First-principles data

DFT (PBE) predicts that the (11-20) surface of wurtzite SnC (P63mc) (8.9 Å film, hydrogen-capped) has an electron affinity (EA) of 2.45 eV.